* MoSi2 [I4/mmm, no. 139], cleavage along a (001) plane doped with Cr at Mo sites, C11b, Cr areal density 2.44 atoms/nm², i.e. 1 per 4 primitive cells of the cleavage plane, no net charge, cleavage between layers separated by 1.33 Å, symmetric Si termination: r²SCAN+rVV10 on r²SCAN geometries (remark: not checked against measurements) change in unrelaxed cleavage energy per Cr atom with respect to the pristine crystal -0.12 eV, maximum traction under rigid separation (estimated at the r2SCAN peak-traction opening) 35.9 GPa, relative change in maximum cleavage stress with respect to the pristine crystal, estimated at the separation where the r²SCAN traction peaks -1.3 %